N on O's site near the interface of amorphous Al2O3 on amorphous InGa3Zn2O8 (0.2 Å into the amorphous InGa3Zn2O8 from interface 1, at a site bonded to 1 Al + 1 Ga + 1 Zn) was studied in HSE (remark: one site in one model; a nearby site is lower; a lower state of another sort isn't counted; includes a wider rearrangement of the stack; not converged with the cell's size; this method missed its lab check; includes rebonding), where its optical (vertical) transition level ε_opt(+4→+3) with respect to the valence band maximum of amorphous InGa3Zn2O8 equals 3.04 eV, its reorganization energy in the final charge state, q = +4 → +3 equals 1.63 eV and its ΔQ between the relaxed geometries of charge states +4 and +3 equals 8.5 amu^½ Å.